First-principles data

## SnZnBeGeP4 (I-4), +0.75% shear strain between [001] and [110]
DFT (PBEsol) results
average nearest-neighbor distance ⟨d_NN⟩: 2.251 Å
shortest Be nearest-neighbour distance: 2.160 Å
first-shell Be bond distance (max.): 2.169 Å

## Ta3NbN4 (C2), +2.25% shear strain between [010] and [100]
r2SCAN meta-GGA results
average nearest-neighbor distance ⟨d_NN⟩: 2.203 Å
shortest Nb nearest-neighbour distance: 2.207 Å
first-shell Nb bond distance (max.): 2.290 Å